## Al2Bi2Se5 in P-3m1
HSE06 hybrid DFT results
theoretical band gap: 0.00 eV

## ReW2S4Te2 in P3m1, trigonal
r2SCAN+D3(BJ) results
theoretical band gap: 0.00 eV

## W2CoNiSi2 in R-3m, on the lattice of Ta2CoNiSi2
HSE06 hybrid DFT results
theoretical band gap: 0.00 eV

## WKCsBr6 in F-43m, cubic
HSE06 hybrid DFT results
theoretical band gap: 0.00 eV

## Pd6SiC2 in P-6, hexagonal
DFT-LDA results
theoretical band gap: 0.00 eV

## CaAgAs in P63mc
HSE06 hybrid DFT results
theoretical band gap: 0.51 eV

## CoRh3 in Pm-3m, cubic, uniaxially strained by -1.5% along [110]
PBEsol+DMFT results
theoretical band gap: 0.00 eV

## Ni6CoSb in P4/mmm, tetragonal
GAM results
theoretical band gap: 0.00 eV

## YPo in P63/mmc, hexagonal
r2SCAN+SOC results
theoretical band gap: 0.00 eV

## TiSiO4 in Cmmm, on the lattice of GeSiO4
HSE06 hybrid DFT results
theoretical band gap: 2.76 eV

## fluorite-type tin dioxide
r2SCAN+SOC results
theoretical band gap: 0.79 eV
experimental value: SnO2 (tetragonal, P42/mnm): band gap 3.6 eV

## HgAu2SiS3Se in Cm, monoclinic
HSE06 hybrid DFT results
remark: doubtful: it relaxed to a cell whose proportions differ from the given one's by over 8%
theoretical band gap: 1.58 eV